Calculations on a nanosheet of InGaS2Se [Cmc21] (3-layer stack) with r²SCAN+D3(BJ)-ATM yield an electron affinity of 4.58 eV. With HSE06 hybrid DFT, we obtain for neutral germanium on the zinc site (4-fold site) in Sr2Zn3Ga4Ge [P-4m2] (30-atom supercell, elemental reference states) (remark: doubtful: it includes the strain energy of another functional's geometry) a formation energy E_f of 0.01 eV. Calculations on a cadmium-on-tin substitution in Ti3Sn [Pm-3m] (sublattice concentration 1/8) with rVV10+SOC yield a substitution energy of 0.92 eV. Calculations on a neutral Te vacancy (site 5 of 6) in WMo3S2Te6 [Cm] (24-atom cell) with r²SCAN+rVV10 (remark: doubtful) yield a cell spin magnetic moment of 0.222 μB and a largest on-site spin moment of 0.125 μB. Calculations on a neutral Se vacancy in a sheet of HfSeHBr (36-atom cell) with r2SCAN meta-GGA (remark: doubtful) yield an IP of 5.24 eV. With rev-vdW-DF2, we obtain for a barium-on-strontium substitution in Sr2Rh3Sn [R-3m] (sublattice concentration 1/8) an electronic DOS in a window of about ±0.4 eV centered on the Fermi energy of 0.715 states/eV per atom. Calculations on a gold-on-silicon substitution in hexagonal WSi2 (sublattice concentration 1/18) with HSE06 hybrid DFT (remark: doubtful: it includes the strain energy of another functional's geometry) yield a substitution energy of 1.74 eV. With HSE06 hybrid DFT, we obtain for the neutral magnesium self-interstitial in MgPt6Bi [P4/mmm] (32-atom supercell, elemental reference states) (remark: doubtful: it includes the strain energy of another functional's geometry) a formation energy E_f of 2.28 eV. Calculations on Mg2Pt3Al [Cmmm] with HSE06 hybrid DFT yield a calculated E_g of 0.00 eV. With mBEEF, we obtain for LaScO3 [P-6m2] an electron effective mass of 0.58 m_e. With r2SCAN meta-GGA, we obtain for Ga3NPSb [P3m1] a formation energy per atom of -0.06 eV per atom. With r²SCAN+D3(BJ)-ATM, we obtain for La5Lu3Si8O28 [P1] (remark: doubtful: it includes the strain energy of another functional's geometry) a ΔE_mix vs. P43212 Lu2Si2O7 and P43212 La2Si2O7 of 19.91 meV atom⁻¹. Calculations on Pb substituting for B in h-BN [P63/mmc] (1 in 24) with HSE06 hybrid DFT yield a calculated max. energy gap near E_F of 3.817 eV, a calculated energy gap between occupied and unoccupied states of 0.000 eV, a cell spin magnetic moment of 1 μB and a largest on-site spin moment of 0.210 μB. In experiments on undoped BN (hexagonal, P63/mmc), the band gap is 6.4 eV (approximate). Calculations on a neutral Au-on-Sc antisite (8-fold site) in Sc3Pt2Au [P4/mmm] (24-atom cell, from the pure elements) with GGA-PBEsol yield a formation energy E_f of 1.22 eV. Calculations on PbCd2Se3 [C2/c] with r²SCAN+rVV10 yield a V/N of 24.6 Å³ per atom. Calculations on the (101) surface of Ag2Al [P4/nmm] (11.1 Å film) with r²SCAN+rVV10 yield a calculated E_g of 0.00 eV. Calculations on neutral cobalt on the hafnium site (20-fold site) in Hf3Co7Ni2 [C2/m] (36-atom simulation cell) with GGA-PBEsol yield an electronic DOS in a window of about ±0.4 eV centered on the Fermi energy of 1.276 states/eV per atom, a spin polarization near E_F of -35.41 %, a cell spin magnetic moment of 21.36 μB and a largest on-site spin moment of 1.777 μB. With rev-vdW-DF2, we obtain for a vanadium-on-niobium substitution (next to 3 Se and 3 Te) in NbWSe2Te2 [P3m1] (25% V-doped) an a-axis length of 3.477 angstrom, a cell length c of 26.92 angstrom, a mean distance between the dopant and its 6 nearest neighbours of 2.606 angstrom and a change in cell volume per atom of -0.992 %. With r2SCAN meta-GGA, we obtain for V5Ir [Cmmm] a formation energy per atom of -0.36 eV per atom. Calculations on Ba substituting for La in LaPd5P [P4/mmm] (1 in 4) with GGA-PBEsol yield an electronic DOS in a window of about ±0.4 eV centered on the Fermi energy of 0.346 states/eV per atom. Calculations on the (010) CdGeN2 surface [Pna21] (film thickness 6.9 Å) with HSEsol+SOC yield an IP of 6.36 eV. With SOGGA, we obtain for the (100) surface of Ta3Ni4 [I4/mmm] (4.7 Å film) an electron work function of 4.17 eV. Calculations on neutral cobalt on the nickel site in LaCoNi [P-6m2] (24-atom supercell, elemental reference states) with MACE-MPA-0 (machine-learned potential) yield a formation energy E_f of 0.25 eV. Calculations on the (110) InAl5 surface [P4/mmm] (film thickness 4.2 Å) with r2SCAN meta-GGA yield a surface energy per unit area of 0.89 J m-2. Calculations on the (11-20) HfTeH2 surface [R3m] (film thickness 7.1 Å) with HSE06 hybrid DFT yield a calculated E_g of 1.72 eV. With PBEsol+D3(BJ), we obtain for the (110) Li2O surface [Fm-3m] (film thickness 14.6 Å) an electron affinity of 1.36 eV. With r2SCAN meta-GGA, we obtain for a neutral vacancy on the sulfur sublattice (next to 1 Al, 1 Cu and 2 Ti) in CuAlTiS4 [Imma] (28-atom simulation cell) a mean outward NN displacement Δr around the defect of 0.411 angstrom and a largest displacement magnitude among host-lattice atoms of 0.612 angstrom. With r2SCAN meta-GGA, we obtain for the (010) surface of Ga4AlAs5 [Cm] (6.0 Å film) a calculated E_g of 0.55 eV. Experiment gives Al0.2Ga0.8As (alloy, F-43m) a band gap of 1.7 eV (film, host layers of quantum well solar cell). With DFT-LDA, we obtain for OsRu8As6 [R-3] an electronic DOS in a window of about ±0.4 eV centered on the Fermi energy of 0.724 states/eV per atom. With SCAN+rVV10, we obtain for neutral zinc on the sodium site in CaIrO3-type NaZnF3 (30-atom simulation cell) a cell spin magnetic moment of 0.926 μB and a largest on-site spin moment of 0.357 μB. Calculations on Ru2AlSi [P4/mmm] with PET-OMAD-S (machine-learned potential) yield an elastic stiffness c44 of 106.0 GPa, a Poisson's ratio (Voigt–Reuss–Hill average) of 0.287, a polycrystalline longitudinal elastic wave velocity v_l of 6.596 km s⁻¹, a transverse elastic wave velocity in the polycrystal of 3.606 km s⁻¹ and a θ_D from the mean sound velocity of 514.0 K. With HSE06 hybrid DFT, we obtain for the (010) YSbS3 surface [P21/m] (film thickness 8.1 Å) a calculated E_g of 2.30 eV.